{"compound": "Sc₂CrB₆", "space_group": "P6/mmm", "system": "spin polarisation off", "method": "r²SCAN", "heat of formation [eV per atom]": -0.71}
{"compound": "CaCuF₅", "space_group": "C2/c", "method": "r²SCAN", "heat of formation [eV per atom]": -2.76}
{"compound": "CsZn4P3", "space_group": "P4/mmm", "method": "r²SCAN", "heat of formation [eV per atom]": -0.42}
{"compound": "Cu₃POSe₃", "space_group": "Cm", "method": "HSE", "heat of formation [eV per atom]": -0.48}
{"compound": "MgB7", "space_group": "Imma", "method": "GGA-PBEsol", "heat of formation [eV per atom]": -0.14}
{"compound": "La₂Pd₄GaGe₃", "space_group": "P4mm", "method": "r²SCAN", "heat of formation [eV per atom]": -0.88}
{"compound": "AcAs", "space_group": "Fm-3m", "method": "r²SCAN+rVV10", "heat of formation [eV per atom]": -1.78}
{"compound": "YGa₇Se₂₀", "space_group": "Cm", "method": "rev-vdW-DF2", "heat of formation [eV per atom]": -0.47}
{"compound": "Sr₂Mg(PO₄)₂", "space_group": "P2₁/c", "method": "r²SCAN", "heat of formation [eV per atom]": -3.06}
{"compound": "Ca₃Cu₁₁", "space_group": "Immm", "method": "r²SCAN+rVV10", "heat of formation [eV per atom]": -0.03}
{"compound": "MoO(SO₄)", "space_group": "P-1", "method": "HSE", "heat of formation [eV per atom]": -1.54}
{"compound": "BaY2S4", "space_group": "Pnma", "method": "r²SCAN+rVV10", "heat of formation [eV per atom]": -2.51}
{"compound": "La₂Zn₂O₅", "space_group": "Pnma", "method": "HSE", "heat of formation [eV per atom]": -2.57}
{"compound": "Pb27PdTi2O33", "space_group": "P1", "method": "r²SCAN+rVV10", "heat of formation [eV per atom]": -1.40}
{"compound": "Y₂Mo₄O₁₅", "space_group": "P2₁/c", "method": "r²SCAN+U", "heat of formation [eV per atom]": -2.50}
{"compound": "RuPt₇", "space_group": "Fm-3m", "method": "LDA", "heat of formation [eV per atom]": 0.04}
{"compound": "Pd3Si", "space_group": "Pnma", "observed": "formation enthalpy -253 kJ/mol (298 K)", "method": "r²SCAN", "heat of formation [eV per atom]": -0.61}
{"compound": "ScSbSe₃", "space_group": "R3m", "method": "optB86b-vdW", "heat of formation [eV per atom]": -0.98}
{"compound": "hexagonal GaTe", "space_group": "P63/mmc", "observed": "GaTe (C2/m): formation enthalpy -78 kJ/mol (298 K, calorimetry)", "method": "r²SCAN+rVV10", "heat of formation [eV per atom]": -0.41}
{"compound": "Ag2CdSnTe4", "space_group": "I-42m", "method": "HSE", "heat of formation [eV per atom]": -0.32}
{"compound": "MgAl₂S₄", "space_group": "R-3m", "method": "HSE06+D3", "heat of formation [eV per atom]": -1.34}
{"compound": "BeInAlTe₄", "space_group": "I-4", "method": "r²SCAN+rVV10", "heat of formation [eV per atom]": -0.47}
{"compound": "Ru₅Rh₇", "space_group": "Cmmm", "method": "r²SCAN+rVV10", "heat of formation [eV per atom]": 0.03}
{"compound": "Hf₂ZrAs", "space_group": "P4₂/n", "method": "r²SCAN", "heat of formation [eV per atom]": -0.77}
{"compound": "YGaN₂", "space_group": "Pmc2₁", "method": "HSE", "heat of formation [eV per atom]": -0.97}
{"compound": "InGaAl2O6", "space_group": "Cm", "method": "r²SCAN", "heat of formation [eV per atom]": -2.58}
{"compound": "In2Ti5N3", "space_group": "R-3m", "method": "r²SCAN", "heat of formation [eV per atom]": -1.36}
{"compound": "Zr₆NiBi₂", "space_group": "P-62m", "method": "r²SCAN", "heat of formation [eV per atom]": -0.44}
{"compound": "K₂Sn₂S₃", "space_group": "I2₁3", "method": "r²SCAN+rVV10", "heat of formation [eV per atom]": -0.91}
{"compound": "SnB4O7", "space_group": "Pmn21", "method": "GGA-PBEsol", "heat of formation [eV per atom]": -2.31}
{"compound": "RbZn₁₁", "space_group": "I4₁/amd", "method": "r²SCAN", "heat of formation [eV per atom]": -0.03}
{"compound": "Mg2GeSiN4", "space_group": "Pc", "method": "r²SCAN", "heat of formation [eV per atom]": -1.05}